the reaction Ru(cymene)(tmm)* → Ru(CH2C(CH)CH2)(cymene)* + H* on Ru(0001) precovered with 1.9 tmm per nm² (1.59 nm² cell, cymene: p-cymene, tmm: trimethylenemethane) was studied in harmonic transition-state theory on optB88-vdW//rev-vdW-DF2 (remark: the same calculation in rev-vdW-DF2 missed its lab check on clean surfaces' barriers; the barrier may be too low, as DFT didn't follow the whole path; may be too fast, as any rise to the separated fragments isn't counted), where its log10(kf/s⁻¹) at 200 °C equals 6.9, its log10(kf/s⁻¹) at 300 °C equals 7.7 and its log10(kf/s⁻¹) at 400 °C equals 8.3.
An O atom (bonded to 1 In, 1 Ga and 1 Zn; 3.66 Å from the defect) at an O vacancy (charge +2; the missing O was bonded to 1 Ga and 2 Zn; nearest metals Ga at 2.2 Å, Zn at 2.4 Å, Zn at 2.6 Å, Ga at 3.2 Å and Ga at 3.5 Å) in a-InGaZnO (In:Ga:Zn = 1:4:1) was studied in HSE06 on r2SCAN geometries (remark: such values missed their lab check; a learned potential made the glass; includes a lasting rearrangement of the glass), where its oxygen-17 quadrupolar coupling C_Q equals 5.43 MHz.
Within transition-state theory on RPBE//r2SCAN+rVV10, the reaction SiH2I2(g) → SiH2I* + I* (dissociative adsorption; SiH2I goes to the Ge rest atom and I to the Ge adatom) at an adatom and the nearest rest atom (bare Ge and bare Ge) on clean Ge(111)-2×2 with adatoms (1.66 nm² cell) (remark: r2SCAN+rVV10 missed its lab check on barriers) is found to have a lg(r/s⁻¹) per free surface site, gas → TS, 1 Torr, 300 °C of -3.6, a lg(r/s⁻¹) per free surface site, gas → TS, 1 Torr, 400 °C of -3.0 and a lg(r/s⁻¹) per free surface site, gas → TS, 1 Torr, 500 °C of -2.6.
Within RPBE//r2SCAN+rVV10, the removal of one surface atom as AuO(g) on initially bare Au(111), after adsorbing 3.4 O per nm² (0.87 nm² cell) (remark: not checked against measurements; a rebuilt layer, which a real surface needn't reach; an upper bound) is found to have a removal energy at the easiest site found, with any ligands taken from the surface of 3.16 eV.
the W/o-Hf₀.₅Zr₀.₅O₂/W stack in short circuit ((001)-oriented Pca2_1 film, (110)-oriented metal) (8 cation planes thick, ordered alloy, bcc W strained to fit the film, abrupt single-domain model, polarization counted from cubic fluorite, with Sr in place of all the outermost cations and 1 O removed for each outermost cation at its top interface, at the top electrode) was studied in PBEsol with a finer k-mesh on r2SCAN+rVV10 geometries (remark: the same calculation in r2SCAN+rVV10 missed its lab check; includes any change in the interface's bonding), where its electron barrier change ΔΦn upon polarization switching (away from the electrode minus toward it) equals -1.43 eV.
wurtzite-structure GaN containing 8.33 at.% lithium and 16.7 at.% titanium relative to total cations (cell and ions relaxed to zero stress, single Ga₃₆Ti₈Li₄N₄₈ SQS cell) was studied in r²SCAN (remark: the same calculation in r2SCAN+rVV10 missed its lab check), where its basal-plane high-frequency permittivity ε∞,11, 3 ∥ c equals 5.88 and its ε∞ (E ∥ c) equals 6.07.
Within r2SCAN+rVV10, the reaction Hf(OH)2* + 2 Cl* → Hf vacancy + HfCl2(OH)2(g) at a top Hf atom (originally bonded to 4 O and 3 Cl) on chlorine-terminated m-HfO₂(-111) with a Cl surface density of 9.2 nm⁻² (surface area of 1.31 nm² per cell) (remark: not checked against measurements; a state may be metastable; includes the strain of a crowded layer; may include a rearrangement of the surface) is found to have an energy change on desorption of the etch product of 3.38 eV.
Within r²SCAN, an O vacancy with added N near the interface of amorphous HfO2 on amorphous InGaZn4O7 (1.8 Å into the amorphous InGaZn4O7 from interface 1) (remark: one site in one model; the glass itself may hold the carrier; the defect moves or rebonds away from this site; includes a wider rearrangement of the stack; the same calculation in HSE06 missed its lab check) is found to have a (+5/+4) charge transition level above the VBM of amorphous InGaZn₄O₇ of 0.37 eV.